SrMg2InGe (I4mm, no. 107) was studied in PBEsol+D3(BJ), where its DOS near EF (about ±0.2 eV) equals 0.281 states/eV per atom.
AgCu4Mg3Zn (Fmm2, no. 42) was studied in MS1, where its DOS near EF (about ±0.2 eV) equals 0.282 states/eV per atom.
Within AM05, Sc5HfAu4 (P4/mmm) is found to have a DOS near EF (about ±0.2 eV) of 0.877 states/eV per atom.
RbKHgSb (P63mc, no. 186) was studied in GGA-PBEsol, where its DOS near EF (about ±0.2 eV) equals 0.642 states/eV per atom and its total energy with respect to the P-6m2 structure equals -1.29 meV/atom.
Within GGA-PBEsol, HFeOSe (Pm) (-1% biaxial strain in the (010) plane) is found to have a DOS near EF (about ±0.2 eV) of 0.478 states/eV per atom, a max. atomic spin moment ms of 2.846 μB, an E(ε) − E(0) of 0.735 meV/atom and a mean in-plane stress (negative in compression) of -0.774 GPa.
Within r²SCAN, TaW6Cu (P4/mmm) is found to have a DOS near EF (about ±0.2 eV) of 0.541 states/eV per atom.
Nb2MoS2Se4 (P3m1, no. 156) was studied in LDA, where its DOS near EF (about ±0.2 eV) equals 0.611 states/eV per atom.
Within PBEsol+SOC, MnIr2Zn (Fm-3m, no. 225) (remark: not the ground state) is found to have a DOS near EF (about ±0.2 eV) of 0.666 states/eV per atom, a max. atomic spin moment ms of 2.890 μB and a largest absolute orbital contribution to an atom's magnetic moment of 0.137 μB.